Compound	Space group	Case	Theory	Result	observed
Hg2GeSiP4	No. 82	-	an optimally tuned hybrid (PBE-based, with a spin-orbit correction)	computed excess of the least direct gap over the band gap, by the optimally tuned hybrid 0.00 eV	-
Ag2CdZn3Ga2S8	No. 1	(011) face	r2SCAN+rVV10	surface energy 0.50 J/m2	-
Y6MgNi2	No. 71	-	r2SCAN	net magnetic moment 0.00 μB/atom	-
cubic double perovskite strontium aluminum tantalate	-	-	r2SCAN0	static dielectric constant 21.8	static permittivity 12
LuRe2	No. 194	-	r2SCAN	ratio of the second-greatest to the greatest of the three principal plasma energies 0.85; share of sunlight that a flat surface absorbs 37 %; transmittance of daylight through a film 200 nm thick 0.00 %; plasmonic quality −ε1/ε2 at 555 nm 0.27; reflectance at 555 nm 63 %; contrast of the reflectance between polarisations at 555 nm 3 points	-
langasite-type La3Ga5HfO14	-	-	HSE06	formation energy -2.75 eV/atom	-
CdSi2O5	No. 55	-	a fit to the RPA's screening (on r2SCAN's bands)	inverse range of the screening 1.52 Å⁻¹	-
AgGaTe2	I-42d	-	Boltzmann equation in r2SCAN	share of the lattice thermal conductivity that is tunnelling between modes at 300 K by the Boltzmann equation in r2SCAN 4.90 %; ratio of the lattice thermal conductivity in r2SCAN at 300 K in the best direction to that in the worst 1; lattice thermal conductivity in r2SCAN at 300 K in the worst direction 1.73 W/(m K); mean width of the phonons, as a share of their frequency, in r2SCAN at 300 K 3.1 %; mean lattice thermal conductivity at 300 K by the Boltzmann equation in r2SCAN 1.73 W/(m K)	thermal conductivity 1 W/(m K) (chalcopyrite, 300 K)
Ag3Au2Sn	No. 70	(013) face	PBEsol	surface energy 0.83 J/m2	-
Y2CuGe3	P6/mmm	-	r2SCAN+rVV10	volume 19.7 Å³/atom	-
CaPd5	P6/mmm	-	r2SCAN	London penetration depth without defects in r2SCAN, with any correction for spin-orbit coupling 47 nm; coherence length without defects in r2SCAN, with any correction for spin-orbit coupling 1228 nm; product of λ and the phonons' mean square energy 73.6 meV²; logarithmic mean energy of the phonons that couple in r2SCAN, with any correction for spin-orbit coupling 10.3 meV	-
CsLa3Te4	P63/mmc	-	r2SCAN+rVV10	formation energy -1.79 eV/atom	-
Sc5Pt4Hg	P4/mmm	-	r2SCAN	net magnetic moment 0.00 μB/atom	-
Sc2SbTe	No. 194	-	the Boltzmann equation for a metal (on r2SCAN's electron-phonon coupling, with PBEsol's spin-orbit correction)	mean free path of electrons at 300 K in r2SCAN, with any correction for spin-orbit coupling 6.1 nm; phonon-limited resistivity at 300 K 34.37 μΩ cm; resistivity at 300 K of a square wire 8 nm wide in r2SCAN, with any correction for spin-orbit coupling 41.6 μΩ cm; Drude lifetime of the electrons at 300 K in r2SCAN, with any correction for spin-orbit coupling 14.1 fs; ratio of the highest to the lowest resistivity by direction in r2SCAN, with any correction for spin-orbit coupling 2.73; phonon-limited resistivity at 300 K along the best direction in r2SCAN, with any correction for spin-orbit coupling 27.11 μΩ cm	-
AcGaO3	No. 221	gap: HSE06, wavelength: 365, thickness: 500	r2SCAN	computed Kane energy of the transition across the least direct gap 8.10 eV	-
spinel magnesium orthogermanate	-	-	r2SCAN+rVV10	bulk modulus 181 GPa	bulk modulus 179 GPa (spinel, single crystal, 298 K, adiabatic)
ScPtAl	No. 194	(10-12) face	r2SCAN	work function 3.79 eV	-
CuZn2AlTe4	No. 121	-	r2SCAN	lattice thermal conductivity in its best direction at 300 K by the Boltzmann equation in r2SCAN 11.29 W/(m K)	-
μ-phase Ta7Fe6	-	-	r2SCAN+rVV10	formation energy -0.10 eV/atom	-
thorium digermanide	No. 63	(111) face	r2SCAN	surface energy 0.94 J/m2	-
Be2GeSiAs4	No. 82	-	Boltzmann equation in r2SCAN	share of the lattice thermal conductivity that is tunnelling between modes at 300 K by the Boltzmann equation in r2SCAN 0.08 %; ratio of the best direction's lattice thermal conductivity to the worst's at 300 K by the Boltzmann equation in r2SCAN 1.05; lattice thermal conductivity in its worst direction at 300 K by the Boltzmann equation in r2SCAN 56.20 W/(m K); mean width of the phonons, as a share of their frequency, at 300 K by the Boltzmann equation in r2SCAN 0.27 %; mean lattice thermal conductivity in r2SCAN at 300 K 58.2 W/(m K)	-
Cd4BeTe5	I-4	-	an optimally tuned hybrid with spin-orbit coupling	computed band gap 1.97 eV	-
GaCr4Te8	No. 216	-	r2SCAN	net magnetic moment 0.86 μB/atom	-
MnCo3	No. 225	-	r2SCAN	formation energy -0.10 eV/atom	-